First-principles data

We ran DFT-r2SCAN on PdY$_2$ (Pnma) and found that its permittivity at 633 nm (ε1) is -2.4 and its permittivity at 633 nm (ε2) is 16.